compound & symmetry & system & theory & result \\
\hline
RbKPuO$_{4}$ & Cmcm, #63 & - & r2SCAN & total magnetic moment per atom 0.00 μB per atom \\
Ni$_{3}$Fe$_{2}$Ti(PO$_{4}$)$_{6}$ & R3, #146 & - & r2SCAN+U & theoretical band-gap energy 0.07 eV \\
FrH$_{4}$I$_{3}$ & C2/m, #12 & - & r2SCAN+rVV10 & electron effective mass m$_{e}$* at 20° to [101] 0.32 m₀; electron effective mass along b 2.5 m₀ \\
CuZnGe$_{2}$O$_{6}$ & C2/c, #15 & - & r2SCAN shifted to the HSE06 gap & static index of refraction (electronic only) 1.84; electronic dielectric constant 3.37; RI at 589 nm 1.86; Δn (long-wavelength limit) 0.050; double refraction for 589 nm light 0.053; Abbe number 41 \\
V$_{6}$CrSi & Pm-3, #200 & - & r2SCAN & 11 component of the elastic stiffness tensor in Voigt notation 341 GPa; 12 component of the elastic stiffness tensor in Voigt notation 109 GPa; 44 component of the elastic stiffness tensor in Voigt notation 95.4 GPa \\
Pb$_{2}$Cu(PO$_{4}$)$_{2}$ & C2/m, #12 & - & r2SCAN & E(VB) − E(VB−1) in the spin channel of the valence-band maximum 0.27 eV \\
LaSnSb$_{3}$ & Pbcm, #57 & 121Sb nuclear gamma resonance (NGR) spectrum & r2SCAN+rVV10 & ⟨δ⟩ relative to InSb -1.53 mm/s \\
CaPdAl & P-62m & - & r2SCAN & L* (CIELAB colour) 84; color coordinate a* -4; CIE b* 17; chroma (C*$_{ab}$) 18 \\
Pt$_{6}$GaSi & I-42m, #121 & - & r2SCAN & mean Bader charge on platinum atoms -0.44 e; mean Bader charge on gallium atoms 1.00 e; mean Bader charge on silicon atoms 1.64 e \\
KAm(NH$_{2}$)$_{4}$ & C2/c, #15 & - & r2SCAN & mean Bader charge on potassium atoms 0.84 e; mean Bader charge on americium atoms 2.02 e; mean Bader charge on nitrogen atoms -1.35 e; mean Bader charge on hydrogen atoms 0.32 e \\
alpha-MnTe & P63/mmc & - & r2SCAN+rVV10 & principal EFG component V$_{zz}$ at the Mn site -0.39 ×10²¹ V/m²; EFG asymmetry parameter η at the Mn site 0.00; abs(C$_{Q}$) for Mn 3.10 MHz; maximum manganese nuclear quadrupole resonance (NQR) frequency 0.929 MHz; principal EFG component V$_{zz}$ at the Te site -4.04 ×10²¹ V/m²; EFG asymmetry parameter η at the Te site 0.00 \\
NiGe$_{2}$P$_{3}$ & Imm2, #44 & - & r2SCAN & mean Bader charge on nickel atoms 0.12 e; mean Bader charge on germanium atoms 0.68 e; mean Bader charge on phosphorus atoms -0.49 e \\
YRhSi$_{3}$ & Cmmm, #65 & - & r2SCAN & per-atom electron population of the occupied Y(4d) states 2.1; mean energy of the filled yttrium 4d states measured from the Fermi level -2.61 eV; per-atom electron population of the occupied Rh(4d) states 8.4; mean energy of the filled rhodium 4d states measured from the Fermi level -3.46 eV; per-atom electron population of the occupied Si(3p) states 2.8; mean energy of the filled silicon 3p states measured from the Fermi level -3.59 eV \\
Ba$_{2}$SeF$_{2}$ & Fddd, #70 & - & r2SCAN+rVV10 & 44 component of the elastic stiffness tensor in Voigt notation 20.6 GPa; 55 component of the elastic stiffness tensor in Voigt notation 13.2 GPa; 66 component of the elastic stiffness tensor in Voigt notation 20.8 GPa \\
Au$_{4}$GaBi$_{2}$Sb & P2/m, #10 & - & r2SCAN & product of resistivity and electron mean free path along the least favourable axis 12.9 ×10⁻¹⁶ Ω m² \\
BaSrBiO$_{4}$ & I4mm, #107 & - & r2SCAN & volumetric mass density 6.70 g/cm3 \\
RaDyAgS$_{3}$ & C2/m, #12 & - & r2SCAN+rVV10 & heat of formation -1.85 eV per atom \\
MnIn2Zr2S6 & C2/m & - & r2SCAN & energy above the convex hull 40 meV/atom; cohesive energy (E$_{coh}$) 4.65 eV per atom; volumetric mass density 4.12 g/cm3 \\
Na3In2(PO4)3 & C2/c & - & r2SCAN & heat of formation -2.36 eV per atom \\
Ba2Au4GeSb3 & P-4m2 & - & r2SCAN+rVV10 & wavelength of the dip in R(λ) 720 nm; reflectance at the local minimum of the reflection spectrum 44 % \\
Sc$_{2}$TaRh$_{9}$ & P4/mmm, #123 & - & r2SCAN & unscreened Drude ħω_p 5.21 eV; smallest principal Drude plasma energy ħω_p 5.03 eV; energy of the lowest plasmon mode 9.80 eV; quasi-static Q$_{LSPR}$ (−ε$_{1}$/ε$_{2}$) at 633 nm 0.49; absorptance averaged over the solar spectrum in the opaque limit 33 %; T$_{lum}$ (film thickness 10 nm) 19 % \\
K$_{4}$HgBi$_{2}$ & R-3m, #166 & - & r2SCAN+rVV10 shifted to the HSE06 gap & real part of the refractive index at 589 nm with the electric field perpendicular to c 2.55; n (E ∥ c, λ = 589 nm) 6.14 \\
C$_{2}$H$_{6}$BaN$_{8}$O$_{4}$ & C2/c, #15 & - & r2SCAN+rVV10 & mean Bader charge on barium atoms 1.71 e; mean Bader charge on carbon atoms 1.88 e; mean Bader charge on oxygen atoms -1.29 e; mean Bader charge on nitrogen atoms -0.49 e; mean Bader charge on hydrogen atoms 0.60 e \\
Y$_{6}$P$_{3}$TeSe$_{2}$ & C2/m, #12 & - & r2SCAN & interband part of Im ε(ω) at a photon energy of 3 eV 6.1; interband part of Im ε(ω) at a photon energy of 5 eV 9.1 \\
Pm(SO$_{4}$)F & Pnma, #62 & - & r2SCAN & electron DOS mass m$_{de}$ 2.3 m₀; conduction band effective density of states N$_{c}$ at room temperature 8.5e+19 cm^-3; E$_{CB2}$ − E$_{CB1}$ 0.00 eV; effective mass of holes 14 m₀; valence-band density-of-states effective mass 14 m₀; valence-band effective DOS at room temperature 1.3e+21 cm^-3 \\
Hf$_{6}$FeAl$_{2}$ & P-62m, #189 & - & r2SCAN+SOC & orbital moment per Fe atom (M ∥ c) 0.030 Bohr magnetons; m$_{orb}$(Fe) for M ∥ [210] 0.024 Bohr magnetons \\
Tm$_{3}$Ru & Pnma, #62 & - & r2SCAN & L* (CIELAB colour) 77; color coordinate a* 0.00; CIE b* 0.00; chroma (C*$_{ab}$) 0.00 \\
LaMgCu$_{2}$Al & I-4m2, #119 & - & r2SCAN & volume 19.8 Å³/atom \\
Pt$_{2}$FeAl & P4/mmm, #123 & - & r2SCAN & shear elastic modulus 92.7 GPa; E 242 GPa; ν 0.31; volumetric mass density 13.9 g/cm3; K 210 GPa; elastic anisotropy (universal index) 0.53 \\
La$_{4}$MgGa$_{3}$ & P4/mmm, #123 & - & r2SCAN & La 5d PDOS at E$_{F}$ (states/eV/La atom) 0.99; La 4f PDOS at E$_{F}$ (states/eV/La atom) 0.11; Ga 4s PDOS at E$_{F}$ (states/eV/Ga atom) 0.036; Ga 4p PDOS at E$_{F}$ (states/eV/Ga atom) 0.38 \\
AuGaGe & F-43m, #216 & - & r2SCAN & real dielectric function ε$_{1}$(633 nm) -3.4; Im(ε) at 633 nm 35 \\
PtCrGeO$_{6}$ & P4$_{2}$nm, #102 & - & r2SCAN & volume 9.9 Å³/atom \\